Crystal & Symmetry & Case & experiment & Method & Remark & Effective mass of electrons [mₑ] \\
\hline
H2Cd2SiO5 & Imm2 & on the lattice of H2Zn2SiO5 & - & PBEsol & - & 0.39 \\
galena (PbS) & Fm-3m & +2.4% uniaxial strain along [001] & unstrained PbS (halite, Fm-3m): electron mass 0.16 m_e (density-of-states) & PBE & - & 0.13 \\
ordered AlIn₀.₅Ga₀.₅O₃ & R3, #146 & - & - & r2SCAN & - & 0.31 \\
ordered ZnS₀.₅Se₀.₅ & P3m1, #156 & -4.5% biaxial strain in the (0001) plane, other dimensions held & - & MS2 & - & 0.16 \\
xenotime-type LuAsO₄ & - & - & - & PBEsol & - & 0.41 \\
ordered MgS₀.₈Se₀.₂ & R3m, #160 & - & - & LDA & - & 0.23 \\
rock-salt RbI & Fm-3m, #225 & at 1.5 GPa & RbI (Fm-3m) at ambient pressure: electron mass 0.72 m_e (polaron mass, cyclotron resonance) & r2SCAN & - & 0.33 \\
ordered ZrS₁.₂₅Se₀.₇₅ & - & free-standing 2D crystal, +3.2% biaxial strain in its plane & - & r2SCAN & doubtful & 0.56 \\
Hf₅SiN₈ & R-3m, #166 & - & - & PBE & - & 0.35 \\
Ce3ZrO8 & C2/m & +0.75% biaxial strain in the (100) plane & - & PBEsol & doubtful & 7.40 \\
GaVO4 & Cmmm & - & - & r2SCAN & - & 0.79 \\
ScInN2 & P4/mmm & - & - & r2SCAN & - & 0.13 \\
Sc5In3N8 & Pmm2 & +1.6% uniaxial strain along [010] & - & PW91 & - & 0.33 \\
Pb4SSeTe2 & Pmm2 & +1.6% biaxial strain in the (001) plane, other dimensions held & - & PBEsol & doubtful: the result may have an error that comes from the set-up or the analysis & 0.12 \\
KLaZr₂O₆ (potassium lanthanum zirconium oxide) & Pmm2, #25 & - & - & PBEsol & doubtful & 0.70 \\
Sc2Ge2Se5 & P-3m1 & - & - & LDA & - & 0.22 \\
HfSi₅N₈ & I-4, #82 & - & - & PBE & - & 0.82 \\
La₃ScO₆ (lanthanum scandium oxide) & Cm, #8 & on the lattice of La3YO6 & - & PBEsol & - & 1.72 \\
CdZnCl4 & - & sheet & - & LDA & - & 0.42 \\
WMo3SSe7 & - & sheet, +1% biaxial strain in its plane & - & r2SCAN & - & 0.43 \\
Na₃AlF₆ (sodium aluminum fluoride) & Fm-3m, #225 & - & - & PBEsol & - & 0.57 \\
TaSbO₅ & Cmmm, #65 & - & - & revPBE & - & 0.25 \\
ScAl5N6 & P3m1 & - & - & PBEsol & - & 0.97 \\
ordered Hf₀.₇₅Zr₀.₂₅S₂ & P-4m2, #115 & - & - & vdW-DF-C09 & - & 0.47 \\
thortveitite-type Y₂Si₂O₇ & - & +3% uniaxial strain along [001], other dimensions held & - & PBEsol & - & 0.49 \\
Ge₃Cl₈ & P2₁/c, #14 & +1.6% uniaxial strain along [010] & - & rev-vdW-DF2 & doubtful & 1.43 \\
InGa₂Al₃N₆ (indium gallium aluminum nitride) & Cm, #8 & at 16 GPa & - & PBE & - & 0.25 \\
ordered Ga₀.₅InAl₀.₅O₃ & R3, #146 & - & - & PBE & - & 0.23 \\
InF₃ (indium fluoride) & Pm-3m, #221 & -1.2% biaxial strain in the (001) plane & - & LDA & - & 0.40 \\
GaAl₂N₃ (gallium aluminum nitride) & P3m1, #156 & - & - & LDA & - & 0.30 \\
BaSr₂Ti₃O₉ (barium strontium titanium oxide) & P4/mmm, #123 & +1.5% uniaxial strain along [110] & - & LAK & - & 0.64 \\
SnSi₂C₃ & Cmc2₁, #36 & - & - & GLLB-SC & - & 0.37 \\